{"formula": "GaInTeSe", "sg": "No. 160", "case": "donors: 5, acceptors: 5, bias: 0.3", "xc": "Kwant, on bands from HSE06 with spin-orbit coupling", "tunnelling current at a reverse bias of 0.3 V [log₁₀ of A/cm²]": 5.5, "tunnelling resistance at zero bias [log₁₀ of Ω cm²]": -5.5, "peak forward tunnelling current [log₁₀ of A/cm²]": 4}